Simulation summary

substrate-free ZrO2 film with a thickness of 6 cation layers, cut parallel to the (100) plane of the polar Pca21 crystal, 1×2 surface supercell, polar axis c, bare, 1 Sn on the Zr sublattice per 51 Å² cell, dopants in the middle layers by r²SCAN+rVV10 (remark: not checked against measurements; the doped film is only metastable) -> mean effective coordination number (ECoN) of Sn 5.7, average Sn bond length 2.064 Å, average Bader charge on the tin atoms 2.56 e, bond-vector change averaged over bonds far from the dopants 0.03 Å